Computed values

Cd2HgZnSe4 [Pm]; r²SCAN; mean distance from the Se site to its 4 nearest neighbours 2.616 Å
Hf2Se3 [#12]; r²SCAN; mean distance from the Se site to its 4 nearest neighbours 2.683 Å
Cu4ZrSnSe6 [#8]; r²SCAN; mean distance from the Se site to its 4 nearest neighbours 2.477 Å